Calculations on the reaction N-SiMe(NMe2)2* + NH3 → N-SiMe(NH2)(NMe2)* + HNMe2 (co-reactant's ligand exchange; following N-H* + SiMe(NMe2)3 → N-SiMe(NMe2)2* + HNMe2; the grafted Si is bonded to one NH of the surface) on β-Si3N4(0001) surface with 6.0 NH2/nm² and 6.0 NH/nm² (1.50 nm² cell) with r2SCAN+rVV10 yield a ΔE_ZPE for the forward barrier from the adsorbed state of -0.06 eV, a zero-point energy of the transition state relative to that of the isolated reactants of 0.00 eV, a ZPE correction to the pre-reaction adsorption energy of 0.06 eV and a ZPE(separated products) − ZPE(separated reactants) of 0.11 eV.
With r2SCAN+rVV10, we obtain for the etch step (*Ge)GeHCl2 + HCl(g) → *GeH + GeHCl3(g) (HCl breaking the last Ge-Ge back bond) on H-Ge(111) surface with each top Ge atom singly terminated (1.25 nm² cell) a ZPE(TS) − ZPE(adsorbed reactant) of -0.05 eV, a ZPE(TS) − ZPE(separated reactants) of -0.03 eV, a zero-point energy correction to the adsorption energy prior to reaction of 0.02 eV and a ZPE(separated products) − ZPE(separated reactants) of 0.04 eV.
Calculations on the reaction Ta(NMe2)5 → Ta(NMe2)4* + NMe2* (dissociative adsorption) on bare TiN film surface, (100) orientation (1.16 nm² cell) with r2SCAN+rVV10 (remark: crowded by its periodic images; its electronic state is in doubt) yield a zero-point correction to Ea from the adsorbed state of -0.03 eV and a ΔZPE of the transition state relative to the separated reactants of -0.07 eV.
Calculations on the ligand transfer O* + COF2 → O-COF* + F*, which hands F to a top Si atom (originally bonded to 4 O) on amorphous SiO2 with 1.4 free OH per nm² (1.45 nm² cell) with r2SCAN+rVV10 (remark: one patch of a glass that a learned potential made; the site is in a strained three-membered ring; the surface is metastable, as it has a lower form) yield a zero-point vibrational energy correction to the barrier from the adsorbed state of -0.02 eV, a zero-point correction to the apparent activation barrier, measured from the separated reactants of 0.00 eV, a ZPE correction to the adsorption energy before reaction of 0.03 eV and a zero-point vibrational energy correction to the reaction energy, separated reactants to product of 0.05 eV.
Calculations on the etch step (*Si)(*SiH)2SiF + HF(g) + H2O(g) → (*Si)(*SiH)SiF2 + *SiH2 + H2O(g) (HF breaking the Si-Si chain bond, with H2O as the proton's relay) on H-Si(110) surface with each top Si atom singly terminated (1.25 nm² cell) with r2SCAN+rVV10 yield a ZPE(TS) − ZPE(adsorbed reactant) of -0.10 eV, a ZPE(TS) − ZPE(separated reactants) of 0.06 eV, a change in zero-point energy on co-adsorption of the two molecules before they react of 0.16 eV and a ZPE(separated products) − ZPE(separated reactants) of 0.04 eV.
Calculations on the etch step *GaBr + HBr(g) → *GaBr-Br + H (on 1 P), where Br is shared with Ga (HBr splitting its H-Br bond; once the site has reacted with 1 HBr) on unpassivated GaP(110) surface (1.25 nm² cell) with r2SCAN+rVV10 (remark: the saddle covers only a later part of the step) yield a ZPVE correction to the energy barrier measured from the first point of the pathway of 0.00 eV and a zero-point correction to the apparent activation barrier, measured from the separated reactants of 0.08 eV.
Calculations on the reaction NH2* + H2O → OH* + NH3 (surface group's replacement) on amorphous Si2N2O with 1.7 NH2, 3.4 OH and 3.4 NH per nm² (1.18 nm² cell) with r2SCAN+rVV10 (remark: one patch of a glass that a learned potential made) yield a ΔE_ZPE for the forward barrier from the adsorbed state of -0.10 eV, a zero-point energy of the transition state relative to that of the isolated reactants of 0.04 eV and a ZPE correction to the pre-reaction adsorption energy of 0.13 eV.
Calculations on the reaction InMe3 → InMe2* + Me* (dissociative adsorption) on W(110), with half a layer of O in threefold hollows (2×1) (1.13 nm² cell) with r2SCAN+rVV10 yield a zero-point correction to Ea from the adsorbed state of 0.00 eV, a ΔZPE of the transition state relative to the separated reactants of 0.00 eV, a ZPE correction to the adsorption energy of the unreacted adsorbed state of 0.00 eV and a zero-point vibrational energy (ZPVE) correction to the reaction energy of the product relative to the separated reactants of 0.07 eV.